First-principles data

Calculations on the recoil ejection of NH from the surface of OH/H-terminated GaN(10-10) surface, with one OH atop every topmost Ga and one H atop every topmost N (kick along the outward normal to the group NH as a whole, which has 3 N-Ga bonds to the surface and whose N lies 2.22 Å below the highest atom, 0.99 nm² cell at 0 K) with r²SCAN yield a mean length of its N-Ga bonds to the surface (before the kick) of 1.94 Å, a N-H bond length within the group (before the kick) of 1.03 Å, a total Bader charge of the group (before the kick) of -1.05 e, a Bader charge of the kicked N (before the kick) of -1.53 e and a mean Bader charge of the Ga bonded to it (before the kick) of 1.65 e.